When the recoil ejection of AlCl from the surface of α-Al2O3(0001), initially bare, with O replaced by 2 Cl at 2.9 per nm² (kick along the outward normal to the group fragment of 1 Al and 1 Cl as a whole, which has 2 Al-O and 2 Al-Cl bonds to the surface and whose Al lies 1.64 Å below the highest atom, 1.37 nm² cell at 0 K) is calculated with HSE06 on r2SCAN geometries (remark: not checked against measurements), the frozen-atom removal energy (to take neutral fragment of 1 Al and 1 Cl far away with every atom frozen) is 10.06 eV.

When the recoil ejection of H2O from the surface of OH-bearing amorphous InGaZnO4 in reconstructed form, with HCl added at 5.2 per nm² (kick to the intact H2O along the outward normal, no covalent anchoring, O sitting 1.08 Å lower than the highest atom, cell area 1.16 nm², 0 K) is calculated with RPBE on r2SCAN geometries (remark: not checked against measurements; a learned potential made the glass), the frozen-atom removal energy (to take neutral H2O far away with every atom frozen) is 0.72 eV.

We ran r2SCAN+rVV10 on r2SCAN geometries on the recoil ejection of Cl from the surface of initially clean Mo(100) with 1.3 Cl atoms added per nm² (topmost Cl, bonded to 2 Mo atoms of the slab, initial velocity along the outward normal, 0.79 nm² supercell, T = 0 K) (remark: the same calculation in r2SCAN missed its lab check on differences between elements' cohesive energies) and found that its frozen-atom removal energy (to take neutral Cl far away with every atom frozen) is 4.77 eV.

We ran HSE06 on r2SCAN geometries on the recoil ejection of HCl from the surface of initially bare α-quartz SiO2(0001), closed by siloxane bridges, then modified (added HCl: 7.0 per nm²) (kick along the outward normal to the group HCl as a whole, which has no covalent bonds to the surface and whose Cl is outermost, 1.44 nm² cell at 0 K) (remark: not checked against measurements) and found that its frozen-atom removal energy (to take neutral HCl far away with every atom frozen) is 0.20 eV.